{"compound": "ordered BaZr0.5Ti0.5O3", "space_group": "Fm-3m", "method": "r²SCAN", "mean Bader basin volume (Ba) [Å³]": 21.3, "mean Bader basin volume (Zr) [Å³]": 9.9, "mean Bader basin volume (Ti) [Å³]": 6.9, "mean Bader basin volume (O) [Å³]": 13.0}
{"compound": "Y2SiB3", "space_group": "Fmmm", "method": "r²SCAN", "mean Bader basin volume (Y) [Å³]": 14.3, "mean Bader basin volume (Si) [Å³]": 15.9, "mean Bader basin volume (B) [Å³]": 12.5}
{"compound": "HfCrIn5", "space_group": "P4/mmm", "method": "r²SCAN", "mean Bader basin volume (Hf) [Å³]": 18.2, "mean Bader basin volume (Cr) [Å³]": 14.5, "mean Bader basin volume (In) [Å³]": 24.7}
{"compound": "Mn2ZrNbO8", "space_group": "Cmmm", "method": "r2SCAN+U", "mean Bader basin volume (Mn) [Å³]": 7.4, "mean Bader basin volume (Zr) [Å³]": 9.9, "mean Bader basin volume (Nb) [Å³]": 8.9, "mean Bader basin volume (O) [Å³]": 12.4}
{"compound": "Sc6SbP2S3", "space_group": "C2/m", "method": "r²SCAN", "mean Bader basin volume (Sc) [Å³]": 11.0, "mean Bader basin volume (Sb) [Å³]": 33.1, "mean Bader basin volume (P) [Å³]": 27.5, "mean Bader basin volume (S) [Å³]": 26.2}
{"compound": "UTiF6", "space_group": "Immm", "method": "r2SCAN+U", "mean Bader basin volume (U) [Å³]": 20.8, "mean Bader basin volume (Ti) [Å³]": 8.2, "mean Bader basin volume (F) [Å³]": 17.3}
{"compound": "Ag3Al2F9", "space_group": "R-3c", "method": "r²SCAN", "mean Bader basin volume (Ag) [Å³]": 18.0, "mean Bader basin volume (Al) [Å³]": 3.0, "mean Bader basin volume (F) [Å³]": 12.2}
{"compound": "Y2CoZn", "space_group": "P4/mmm", "method": "r²SCAN", "mean Bader basin volume (Y) [Å³]": 16.8, "mean Bader basin volume (Co) [Å³]": 24.6, "mean Bader basin volume (Zn) [Å³]": 26.5}
{"compound": "Cr3MnIr12", "space_group": "P4/mmm", "method": "r²SCAN", "mean Bader basin volume (Cr) [Å³]": 8.7, "mean Bader basin volume (Mn) [Å³]": 9.1, "mean Bader basin volume (Ir) [Å³]": 15.5}
{"compound": "YbIn2P2", "space_group": "R-3m", "method": "r²SCAN", "mean Bader basin volume (Yb) [Å³]": 16.2, "mean Bader basin volume (In) [Å³]": 24.7, "mean Bader basin volume (P) [Å³]": 27.9}
{"compound": "Mn5Ga2B2", "space_group": "Cmce", "method": "r²SCAN", "mean Bader basin volume (Mn) [Å³]": 10.8, "mean Bader basin volume (Ga) [Å³]": 16.0, "mean Bader basin volume (B) [Å³]": 8.8}
{"compound": "Zr3Ti3CoAs2", "space_group": "P-62m", "method": "r²SCAN", "mean Bader basin volume (Zr) [Å³]": 16.2, "mean Bader basin volume (Ti) [Å³]": 12.5, "mean Bader basin volume (Co) [Å³]": 21.9, "mean Bader basin volume (As) [Å³]": 24.2}
{"compound": "La3Mg2", "space_group": "I4/mmm", "method": "r²SCAN", "mean Bader basin volume (La) [Å³]": 34.8, "mean Bader basin volume (Mg) [Å³]": 30.4}
{"compound": "Na2NiPuO6", "space_group": "P21/c", "method": "r2SCAN+U", "mean Bader basin volume (Na) [Å³]": 7.9, "mean Bader basin volume (Ni) [Å³]": 7.6, "mean Bader basin volume (Pu) [Å³]": 12.9, "mean Bader basin volume (O) [Å³]": 13.0}
{"compound": "V2CoRh9", "space_group": "P4/mmm", "method": "r²SCAN", "mean Bader basin volume (V) [Å³]": 9.0, "mean Bader basin volume (Co) [Å³]": 10.4, "mean Bader basin volume (Rh) [Å³]": 14.7}
{"compound": "TmMoO4Cl", "space_group": "C2/m", "method": "r²SCAN", "mean Bader basin volume (Tm) [Å³]": 12.3, "mean Bader basin volume (Mo) [Å³]": 10.9, "mean Bader basin volume (O) [Å³]": 15.6, "mean Bader basin volume (Cl) [Å³]": 29.9}
{"compound": "Cs4La3AcTe8", "space_group": "R-3m", "method": "r2SCAN+rVV10", "mean Bader basin volume (Cs) [Å³]": 41.4, "mean Bader basin volume (La) [Å³]": 24.2, "mean Bader basin volume (Ac) [Å³]": 27.7, "mean Bader basin volume (Te) [Å³]": 53.6}
{"compound": "YTa2Co9", "space_group": "R-3m", "method": "r²SCAN", "mean Bader basin volume (Y) [Å³]": 13.5, "mean Bader basin volume (Ta) [Å³]": 15.1, "mean Bader basin volume (Co) [Å³]": 12.7}
{"compound": "Rb2KSnF6", "space_group": "R-3m", "method": "r²SCAN", "mean Bader basin volume (Rb) [Å³]": 28.8, "mean Bader basin volume (K) [Å³]": 18.7, "mean Bader basin volume (Sn) [Å³]": 13.7, "mean Bader basin volume (F) [Å³]": 18.4}
{"compound": "TaPt2", "space_group": "Cmcm", "method": "r²SCAN", "mean Bader basin volume (Ta) [Å³]": 12.0, "mean Bader basin volume (Pt) [Å³]": 18.2}
{"compound": "BaLaAuSi3", "space_group": "Fmmm", "method": "r²SCAN", "mean Bader basin volume (Ba) [Å³]": 25.4, "mean Bader basin volume (La) [Å³]": 24.3, "mean Bader basin volume (Au) [Å³]": 28.2, "mean Bader basin volume (Si) [Å³]": 22.3}
{"compound": "Ca3SbP", "space_group": "R3c", "method": "r2SCAN+rVV10", "mean Bader basin volume (Ca) [Å³]": 16.2, "mean Bader basin volume (Sb) [Å³]": 64.4, "mean Bader basin volume (P) [Å³]": 42.1}
{"compound": "Ca3YSn12", "space_group": "P4/mmm", "method": "r²SCAN", "mean Bader basin volume (Ca) [Å³]": 14.4, "mean Bader basin volume (Y) [Å³]": 17.3, "mean Bader basin volume (Sn) [Å³]": 30.2}
{"compound": "TiWP", "space_group": "P-62m", "method": "r²SCAN", "mean Bader basin volume (Ti) [Å³]": 9.5, "mean Bader basin volume (W) [Å³]": 16.7, "mean Bader basin volume (P) [Å³]": 16.6}
{"compound": "TaRuRhIr", "space_group": "Pmmm", "method": "r²SCAN", "mean Bader basin volume (Ta) [Å³]": 11.8, "mean Bader basin volume (Ru) [Å³]": 14.6, "mean Bader basin volume (Rh) [Å³]": 14.8, "mean Bader basin volume (Ir) [Å³]": 17.1}
{"compound": "Ba3Sr4Ag4", "space_group": "Immm", "method": "r²SCAN", "mean Bader basin volume (Ba) [Å³]": 36.0, "mean Bader basin volume (Sr) [Å³]": 29.6, "mean Bader basin volume (Ag) [Å³]": 52.0}
{"compound": "Y4GaS2", "space_group": "Cmcm", "method": "r²SCAN", "mean Bader basin volume (Y) [Å³]": 18.4, "mean Bader basin volume (Ga) [Å³]": 39.0, "mean Bader basin volume (S) [Å³]": 27.2}
{"compound": "BaGeO2S", "space_group": "Cmcm", "method": "r²SCAN", "mean Bader basin volume (Ba) [Å³]": 26.3, "mean Bader basin volume (Ge) [Å³]": 8.3, "mean Bader basin volume (O) [Å³]": 16.2, "mean Bader basin volume (S) [Å³]": 34.1}
{"compound": "LaYPt4Sn2", "space_group": "P-6m2", "method": "r²SCAN", "mean Bader basin volume (La) [Å³]": 20.4, "mean Bader basin volume (Y) [Å³]": 14.4, "mean Bader basin volume (Pt) [Å³]": 23.7, "mean Bader basin volume (Sn) [Å³]": 19.8}
{"compound": "Y6RuZn5", "space_group": "Cmmm", "method": "r²SCAN", "mean Bader basin volume (Y) [Å³]": 17.0, "mean Bader basin volume (Ru) [Å³]": 31.3, "mean Bader basin volume (Zn) [Å³]": 26.2}
{"compound": "TaNbMoRh", "space_group": "P4mm", "method": "r²SCAN", "mean Bader basin volume (Ta) [Å³]": 14.6, "mean Bader basin volume (Nb) [Å³]": 14.3, "mean Bader basin volume (Mo) [Å³]": 17.3, "mean Bader basin volume (Rh) [Å³]": 19.0}
{"compound": "KCuAm2Se4", "space_group": "Cmcm", "method": "r2SCAN+rVV10", "mean Bader basin volume (K) [Å³]": 21.0, "mean Bader basin volume (Cu) [Å³]": 14.5, "mean Bader basin volume (Am) [Å³]": 21.1, "mean Bader basin volume (Se) [Å³]": 33.3}